Q: What does LDA give for Ir on the W site in alpha-tungsten(VI) oxide [#129] (site fraction 1/8) (remark: doubtful)?
A: The ΔE_sub is 7.1 eV.

Task: estimate the HSE06 result for Mn on the Nb site in monoclinic fergusonite lutetium niobate (site fraction 1/4).
Answer: lattice parameter a 7.333 Å, lattice constant b 10.92 Å, cell parameter along the c axis 5.155 Å, mean dopant–neighbour distance over the 4 closest atoms 1.700 Å and ΔV_atom/V_atom -0.618 %

Q: What does r²SCAN+SOC give for Al on the Ga site in Zr₅Ga₃ [#193] (dopant: Al, 16.7%)?
A: The D(E) averaged from about 0.4 eV below to about 0.4 eV above E_F is 0.897 states/eV per atom.

Q: What does HSEsol give for Lu on the La site in La₃MnAlS₇ [#173] (site fraction 1/6) (remark: not the ground state)?
A: The theoretical largest gap near E_F is 2.591 eV, the theoretical E_gap (HOMO-LUMO) is 2.591 eV, the total magnetic moment per cell is 10 Bohr magnetons and the maximum spin magnetic moment on a single atom is 4.477 Bohr magnetons.

Task: estimate the PBEsol result for Ag on the In site in LaInAl [#157] (site fraction 1/9).
Answer: ΔE_sub 0.4 eV

Q: What does rVV10 give for Ir on the Hf site (10-fold site) in Hf₃Te₂ [#139] (site fraction 1/15)?
A: The D(E) averaged from about 0.4 eV below to about 0.4 eV above E_F is 0.570 states/eV per atom.

Task: estimate the r2SCAN result for a 2D sheet of Zr₂VS₄Te₂ [#8] (1 monolayer).
Answer: magnetic moment 0.2 μ_B/atom

Q: What does r²SCAN+rVV10+SOC give for Ca₄AuGa₃ [#25]?
A: The D(E) averaged from about 0.4 eV below to about 0.4 eV above E_F is 0.611 states/eV per atom.

Q: What does LDA give for the vacancy-ordered double perovskite cesium zirconium chloride(110) surface (14.6 Å thick layer)?
A: The ionization potential is 7.2 eV.

Task: estimate the HSE06 result for the MgTi₄Rh₅(110) surface [#123] (4.4 Å thick layer).
Answer: D(E) averaged from about 0.2 eV below to about 0.2 eV above E_F 0.525 states/eV per atom

Q: What does r2SCAN give for the Pt₂Ag₅(001) surface [#12] (12.4 Å thick layer)?
A: The theoretical band gap E_g is 0.0 eV.

Task: estimate the MS2 result for a neutral Cu-on-Hf antisite in Cu₂HfSSe₂ [#2] (24-site supercell).
Answer: theoretical largest gap near E_F 0.536 eV and theoretical E_gap (HOMO-LUMO) 0.000 eV

Task: estimate the LAK result for the neutral K self-interstitial in K₂NaRhH₆ [#164] (30-site supercell).
Answer: theoretical largest gap near E_F 3.162 eV and theoretical E_gap (HOMO-LUMO) 0.000 eV

Q: What does r2SCAN give for the Ta₅Mo(010) surface [#65] (13.8 Å thick layer)?
A: The electron work function is 4.8 eV.

Q: What does PBEsol give for A15 V3Pt [Pm-3n]?
A: The D(E) averaged from about 0.4 eV below to about 0.4 eV above E_F is 1.249 states/eV per atom.

Task: estimate the LAK result for BeSiSb₂ [#122].
Answer: theoretical smallest direct gap 1.263 eV